Relaxed structures from a DFT study of interstitial H near the interface of HfO2 on GaN(0001)

They can include metastable forms and reference structures, such as a clean host or a free molecule. Learned potentials proposed many of the starting structures, and made any amorphous part.

A periodic cell (Ga150H9Hf72N150O146, charge +1), relaxed in HSE06:
527
Lattice="11.037 11.47 0 -11.92 11.47 0 0.3635 -0.1144 23.3649" pbc="T T T"
N -2.537 2.596 0.078
N 2.571 3.988 0.109
N -6.598 6.401 0.138
N 4.892 6.399 0.137
N -1.216 7.867 0.084
N -10.472 10.258 0.13
N 0.997 10.258 0.113
N -5.191 11.889 0.074
N 6.293 11.899 0.098
N 0.149 13.081 0.146
N -2.974 14.072 0.059
N -6.128 14.862 0.053
N 5.331 14.873 0.089
N 2.129 15.466 0.128
N -0.951 16.196 0.137
N -1.651 19.343 0.106
N 0.578 1.591 0.184
N -0.503 4.721 0.154
N 1.844 7.026 0.162
N -4.465 8.635 0.212
N 7.013 8.64 0.219
N -7.307 9.348 0.222
N 4.172 9.35 0.218
N 1.411 18.509 0.193
N -3.467 5.638 0.277
N -2.137 10.93 0.316
N 9.338 10.931 0.338
N 3.219 12.463 0.322
N -3.907 17.117 0.271
N -8.245 12.456 0.367
Ga 4.379 4.576 0.717
Ga 0.555 8.433 0.705
Ga -2.64 9.075 0.719
Ga 3.932 16.054 0.743
Ga 0.123 19.909 0.73
Ga -3.087 20.55 0.73
Ga -0.746 2.909 0.823
Ga -3.934 3.794 0.79
Ga 1.26 5.261 0.81
Ga -1.641 6.113 0.829
Ga -5.626 10.082 0.85
Ga -8.672 10.606 0.78
Ga 2.799 10.604 0.756
Ga -3.426 12.318 0.778
Ga 8.051 12.315 0.816
Ga -1.199 14.388 0.792
Ga -4.356 15.262 0.766
Ga 0.809 16.739 0.817
Ga -2.084 17.578 0.829
Ga 3.555 7.616 0.912
Ga 5.848 10.085 0.854
Ga -6.516 13.106 0.855
Ga 4.948 13.11 0.856
Ga -9.667 13.679 0.899
Ga 1.809 13.685 0.9
Ga 3.122 19.092 0.937
Ga -4.837 6.86 0.96
Ga -11.807 11.391 0.996
Ga -0.326 11.405 0.968
Ga -5.278 18.332 0.958
N 4.445 4.576 2.714
N 0.513 8.395 2.707
N -2.592 9.135 2.72
N 2.733 10.676 2.75
N -3.448 12.232 2.742
N -4.342 15.287 2.74
N 4.001 16.051 2.734
N 0.076 19.868 2.724
N -3.033 20.61 2.728
N -0.805 3.002 2.791
N -3.905 3.815 2.761
N 1.354 5.318 2.769
N -1.704 6.101 2.784
N -7.897 7.626 2.85
N 3.576 7.626 2.831
N -5.649 9.976 2.799
N 5.828 9.981 2.802
N -8.743 10.67 2.767
N 8.028 12.236 2.771
N -6.536 13.015 2.789
N 4.934 13.015 2.791
N -9.652 13.731 2.832
N 1.832 13.73 2.828
N -1.239 14.473 2.772
N 0.913 16.79 2.774
N -2.14 17.573 2.78
N -4.813 6.856 2.859
N -0.37 11.423 2.866
N -5.253 18.33 2.855
N -0.813 22.889 2.89
Ga -2.579 2.54 3.426
Ga 2.697 4.062 3.403
Ga -0.397 4.801 3.416
Ga -3.459 5.586 3.442
Ga 4.889 6.336 3.428
Ga 1.792 7.107 3.404
Ga -1.253 7.894 3.385
Ga -4.342 8.667 3.416
Ga 7.135 8.671 3.415
Ga -7.416 9.426 3.419
Ga 4.057 9.425 3.405
Ga -10.493 10.146 3.434
Ga 0.982 10.143 3.415
Ga -2.163 10.913 3.4
Ga 9.313 10.914 3.421
Ga -5.204 11.747 3.421
Ga 6.265 11.75 3.433
Ga -8.306 12.455 3.404
Ga 3.17 12.453 3.412
Ga -3.015 14.005 3.395
Ga -6.119 14.807 3.385
Ga 5.352 14.806 3.401
Ga 2.254 15.532 3.412
Ga -0.837 16.269 3.414
Ga -3.898 17.058 3.424
Ga 4.45 17.805 3.449
Ga 1.354 18.576 3.417
Ga -1.694 19.367 3.385
Ga 0.504 1.752 3.467
Ga 0.065 13.221 3.457
N -6.115 14.779 5.339
N 0.493 1.764 5.406
N 2.703 4.064 5.362
N -0.393 4.815 5.38
N -3.473 5.587 5.396
N 4.909 6.353 5.371
N 1.807 7.108 5.368
N -1.266 7.88 5.356
N -4.348 8.645 5.374
N 7.132 8.651 5.37
N -7.431 9.405 5.371
N 4.046 9.405 5.361
N 0.952 10.152 5.371
N -2.152 10.921 5.356
N 9.324 10.928 5.373
N -5.218 11.708 5.362
N 6.256 11.715 5.376
N -8.318 12.46 5.355
N 3.162 12.46 5.364
N 0.061 13.226 5.397
N -3.023 13.992 5.357
N 8.451 14.001 5.39
N 5.357 14.779 5.356
N 2.263 15.531 5.369
N -0.829 16.284 5.377
N -3.909 17.061 5.371
N 4.468 17.818 5.391
N 1.371 18.578 5.38
N -1.705 19.358 5.351
N 0.513 21.632 5.386
Ga 2.274 2.267 5.979
Ga -0.824 3.043 6.042
Ga 4.474 4.57 5.981
Ga 1.37 5.327 6.009
Ga -1.704 6.101 6.016
Ga -4.805 6.868 6.022
Ga 6.679 6.869 5.998
Ga 3.579 7.626 5.991
Ga 0.488 8.378 6.019
Ga -2.585 9.147 6.021
Ga 8.893 9.15 6.024
Ga -5.67 9.922 5.999
Ga 5.807 9.923 5.998
Ga -8.755 10.676 6
Ga 2.718 10.672 5.991
Ga -0.385 11.429 5.988
Ga 11.093 11.438 6.001
Ga -3.456 12.203 6
Ga 8.018 12.207 6.019
Ga -6.547 12.982 5.962
Ga 4.929 12.987 5.987
Ga 1.835 13.739 5.993
Ga -1.264 14.503 6.016
Ga -4.345 15.273 5.981
Ga 7.118 15.271 6.019
Ga 4.029 16.036 6.006
Ga 0.936 16.795 6.02
Ga -2.143 17.578 5.998
Ga 3.143 19.097 6.008
Ga 0.049 19.854 6.016
N 2.272 2.265 7.923
N 4.482 4.568 7.922
N -5.683 9.914 7.946
N 5.799 9.912 7.946
N -8.764 10.673 7.947
N 2.708 10.664 7.936
N -0.388 11.438 7.942
N -6.54 12.963 7.902
N 4.937 12.973 7.931
N 1.837 13.737 7.942
N -4.337 15.267 7.931
N 4.033 16.033 7.948
N -0.821 3.047 8.017
N 1.366 5.323 7.979
N -1.717 6.093 7.981
N -4.819 6.87 7.986
N 6.673 6.871 7.959
N 3.572 7.619 7.953
N 0.472 8.371 7.984
N -2.588 9.148 7.982
N 8.893 9.155 7.982
N 11.09 11.456 7.955
N -3.456 12.181 7.954
N 8.02 12.191 7.972
N -1.261 14.498 7.981
N 7.112 15.26 7.979
N 0.937 16.793 7.994
N -2.155 17.579 7.956
N 3.141 19.094 7.969
N 0.036 19.859 7.971
Ga 2.724 4.042 8.534
Ga -8.305 12.469 8.528
Ga 3.174 12.452 8.535
Ga -6.115 14.744 8.516
Ga 0.525 1.752 8.596
Ga -3.491 5.588 8.588
Ga 4.903 6.35 8.576
Ga 1.814 7.11 8.596
Ga -4.361 8.667 8.622
Ga 7.124 8.659 8.62
Ga -7.436 9.407 8.6
Ga 4.04 9.403 8.58
Ga 0.935 10.171 8.563
Ga -2.128 10.921 8.636
Ga 9.35 10.927 8.64
Ga -5.232 11.686 8.576
Ga 6.243 11.686 8.588
Ga 0.081 13.206 8.577
Ga -3.04 13.963 8.561
Ga 8.437 13.971 8.588
Ga 5.328 14.751 8.599
Ga 2.292 15.51 8.591
Ga -0.855 16.302 8.594
Ga -3.92 17.061 8.571
Ga 4.445 17.803 8.62
Ga 1.373 18.602 8.587
Ga -1.726 19.348 8.646
Ga 0.495 21.655 8.564
Ga -0.4 4.845 8.651
Ga -1.298 7.865 8.656
N -6.107 14.727 10.438
N 2.761 4.029 10.469
N -3.533 5.578 10.539
N 4.881 6.347 10.543
N 4.031 9.4 10.532
N 0.93 10.169 10.503
N -5.224 11.675 10.521
N 6.253 11.668 10.534
N 3.199 12.439 10.453
N -8.284 12.477 10.451
N 0.105 13.205 10.544
N -3.047 13.935 10.527
N 5.305 14.74 10.549
N -3.943 17.049 10.524
N 0.49 21.675 10.499
N 0.556 1.77 10.574
N 1.795 7.098 10.581
N -1.316 7.846 10.632
N -4.373 8.692 10.569
N 7.118 8.668 10.571
N -7.449 9.414 10.565
N -2.104 10.924 10.608
N 9.375 10.934 10.607
N 8.432 13.951 10.559
N 2.311 15.503 10.551
N -0.878 16.299 10.579
N 4.411 17.794 10.588
N 1.35 18.606 10.557
N -1.729 19.343 10.613
N -0.402 4.859 10.679
Ga -1.266 14.471 11.028
Ga -4.373 15.244 11.036
Ga 7.073 15.239 11.049
Ga 0.941 16.767 11.004
Ga 2.368 2.265 11.118
Ga -0.824 3.023 11.079
Ga 4.526 4.524 11.101
Ga 1.459 5.262 11.119
Ga -4.845 6.911 11.091
Ga 6.669 6.883 11.115
Ga 0.456 8.415 11.102
Ga -8.776 10.721 11.082
Ga 2.705 10.69 11.088
Ga -6.528 12.969 11.133
Ga 1.912 13.696 11.097
Ga 0.03 19.926 11.124
Ga 3.568 7.643 11.157
Ga 5.771 9.926 11.242
Ga -3.484 12.132 11.165
Ga 7.994 12.135 11.171
Ga 4.936 12.939 11.178
Ga 3.12 19.114 11.177
Ga -1.839 6.098 11.344
Ga -2.616 9.154 11.337
Ga 8.875 9.154 11.332
Ga -5.706 9.955 11.27
Ga -0.34 11.427 11.259
Ga 11.134 11.453 11.254
Ga -2.224 17.576 11.294
Ga 4.04 16.007 11.356
O 1.183 16.858 12.833
O -0.896 2.799 12.933
O 2.096 5.227 12.92
O -5.073 6.998 12.93
H -2.627 9.22 12.896
H 8.843 9.244 12.89
O 2.587 10.868 12.903
O -8.956 11.037 12.869
O -6.563 12.797 12.933
O 2.047 13.533 12.945
O -1.357 14.171 12.867
O -4.386 15.129 12.909
O 7.06 15.137 12.916
O -7.084 15.693 12.924
O 2.509 2.4 13.018
O 6.456 6.869 12.965
O 3.419 7.835 13.049
O 0.623 8.544 12.98
O 4.935 12.715 12.984
O 0.25 20.159 12.999
O 0.343 0.105 13.127
O -2.451 6.127 13.134
O 5.674 9.884 13.104
O -5.797 9.989 13.14
O -0.061 11.462 13.14
O -3.607 12.063 13.103
O 7.869 12.09 13.094
O -2.615 17.658 13.089
O 2.993 19.256 13.081
O 4.334 15.94 13.234
H 0.958 16.083 13.469
Hf 1.613 7 13.856
Hf 0.261 13.401 13.949
Hf -3.09 13.919 13.892
Hf 8.357 13.945 13.909
Hf 1.144 18.601 13.914
Hf 0.699 1.947 13.976
Hf -4.73 5.303 14.014
Hf 5.184 8.005 14.14
Hf -7.968 12.315 14.15
Hf 3.44 12.319 14.14
Hf -5.439 16.556 14.07
Hf -6.32 8.165 14.196
Hf 3.384 4.308 14.313
Hf 1.221 10.104 14.272
Hf -10.232 10.259 14.362
O 0.01 5.932 14.621
O 4.751 6.015 14.597
Hf 6.88 11.039 14.592
O 0.777 15.217 14.607
Hf -4.52 11.083 14.676
O -0.442 17.649 14.794
O -6.34 6.293 14.873
O -4.602 9.003 14.977
O 6.827 8.977 14.972
O -2.9 15.553 15.042
Hf -2.436 17.624 15.023
O -2.566 4.135 15.054
Hf -1.934 6.222 15.055
O -10.033 12.286 15.146
O 1.505 3.393 15.211
O -8.348 10.49 15.171
O 2.952 10.571 15.273
O 1.441 12.56 15.321
O -1.462 13.223 15.341
Hf 3.623 16.031 15.252
O -1.031 1.88 15.367
O 2.466 5.872 15.393
O 1.478 8.252 15.428
O 2.119 17.487 15.39
O -6.3 11.889 15.532
O -4.116 13.155 15.541
O 7.302 13.18 15.524
O -7.928 14.002 15.454
O 1.047 19.823 15.537
O 5.164 11.746 15.555
O 3.712 13.886 15.602
O -4.444 17.769 15.581
O -3.881 6.363 15.69
O 5.611 15.596 15.722
O -0.035 10.197 15.83
O -5.849 15.545 15.759
O -0.626 21.647 15.779
O -2.869 10.67 15.913
O 8.518 10.713 15.881
O 4.286 8.369 16.036
O -1.7 7.964 16.233
O -7.196 8.454 16.169
Hf 0.336 16.337 16.21
Hf 0.747 4.933 16.323
O -2.234 19.369 16.308
Hf -3.625 8.773 16.677
Hf 7.815 8.803 16.674
Hf -1.165 11.618 16.687
Hf 10.237 11.656 16.659
Hf 5.621 13.59 16.722
Hf -5.851 13.704 16.705
O -1.425 5.278 16.833
Hf -2.097 3.165 16.896
Hf 4.187 10.3 16.857
Hf -7.221 10.458 16.862
Hf -2.476 14.572 16.879
O 2.169 15.565 16.939
O -1.802 16.628 16.854
Hf 3.022 7.079 16.985
Hf -9.379 13.672 17.046
Hf 2.484 18.704 17.028
O -5.179 10.159 17.117
Hf 2.107 13.446 17.108
Hf 0.086 8.58 17.181
O 6.235 10.088 17.178
O 4.098 17.093 17.155
Hf -0.445 20.077 17.175
O 4.682 5.826 17.292
O -0.348 14.805 17.318
O 2.457 4.334 17.369
Hf -4.808 5.452 17.43
O 0.857 6.611 17.421
Hf -5.207 16.921 17.403
O 0.827 1.243 17.523
O 0.347 17.988 17.471
O -4.328 14.918 17.575
O 7.096 14.952 17.562
O -0.094 3.664 17.672
O -8.388 11.975 17.737
O 2.176 8.904 17.829
O 3.17 11.877 17.818
O 0.491 12.461 17.77
O -4.667 7.477 17.944
O 6.852 7.49 17.929
O -2.07 12.895 18.043
O 9.354 12.945 18.018
O 1.548 20.357 17.959
O -7.467 14.278 18.112
O -0.85 10.139 18.189
O 3.976 14.184 18.216
O -1.289 21.717 18.163
O -5.825 12.327 18.311
O 5.781 12.366 18.362
O -3.273 9.498 18.674
O 8.234 9.516 18.683
O -3.433 17.362 18.723
Hf 3.868 4.717 18.8
O -3.042 5.824 18.78
O -7.034 9.817 18.831
Hf 3.279 16.07 18.791
Hf -1.47 17.229 18.785
Hf -1.074 5.586 18.873
O 4.468 9.863 18.899
O 2.658 18.102 19.007
O 3.112 6.703 19.055
O -0.815 7.59 19.103
O -1.266 19.217 19.106
Hf 0.047 2.25 19.195
Hf -5.076 10.53 19.161
Hf 6.443 10.526 19.172
Hf -0.357 13.741 19.157
O -6.008 16.312 19.243
O 5.332 16.322 19.222
O 2.123 2.732 19.333
O 1.589 14.622 19.286
O -1.718 15.297 19.468
Hf -7.568 12.599 19.627
O -1.426 3.701 19.662
Hf 2.915 8.878 19.723
Hf 3.997 12.492 19.682
Hf -3.629 7.562 19.753
Hf -8.603 8.932 19.761
Hf -4.046 19.039 19.753
Hf -1.799 10.456 19.934
Hf 9.701 10.431 19.951
O -0.033 0.542 20.308
O -0.501 12.032 20.314
O -9.076 10.717 20.405
O -3.541 11.606 20.4
O 8.004 11.607 20.441
O -5.026 8.919 20.484
O 6.461 8.904 20.476
O 2.443 10.651 20.464
O -6.168 11.515 20.729
O -6.318 13.948 20.679
O 5.164 13.911 20.735
O 1.379 5.134 20.797
O 5.387 11.481 20.783
O 3.936 4.678 20.948
O 1.428 7.89 20.884
O -2.386 8.679 20.933
O 3.426 16.125 20.949
O 1 19.371 20.908
O -1.414 5.889 21.049
O 0.86 16.673 21.006
O -1.872 17.412 20.991
O -2.826 20.15 20.973
O -7.43 7.896 21.098
O 4.049 7.877 21.123
O 2.453 13.005 21.127
Hf 5.691 15.833 21.139
O -4.62 6.426 21.191
O -0.289 9.845 21.221
O -0.298 14.315 21.244
O -3.927 14.887 21.213
Hf -5.737 15.85 21.153
O -5.025 17.903 21.203
O 0.194 2.848 21.291
Hf -0.577 7.799 21.263
O -8.942 12.959 21.332
O 7.493 14.894 21.278
Hf -1.006 19.287 21.315
O -0.72 21.321 21.264
Hf 2.136 3.339 21.429
Hf 2.683 6.418 21.48
Hf -4.785 12.782 21.482
Hf 6.753 12.791 21.515
Hf 1.642 14.853 21.476
Hf 2.261 17.904 21.528
Hf -10.455 11.418 21.633
Hf 1.018 11.392 21.59
Hf -1.905 15.443 21.583
Hf -1.481 3.923 21.689
Hf -5.7 8.021 22.11
Hf 5.789 8.019 22.109
H -3.652 17.243 22.648
H -3.22 5.751 22.652
H -1.672 10.819 22.672
H 9.797 10.834 22.694
H -7.941 12.444 22.716
H 3.552 12.453 22.673
